crystal & symmetry & system & method & result \\
\hline
theta-CuGa$_{2}$ & P4/mmm, no. 123 & neutral Ga self-interstitial ($\mathrm{Ga_{i}}$), supercell size: 24 atoms & PBEsol & max. displacement of host atoms 0.204 angstrom \\
Li$_{3}$In & Fm$\bar{3}$m, no. 225 & substitutional Cd on the Li site ($\mathrm{Cd_{Li}}$) (next to 8 Li), 1/24 substitution & r2SCAN & D(E) averaged from about 0.4 eV below to about 0.4 eV above E$_{F}$ 0.352 states/eV per atom \\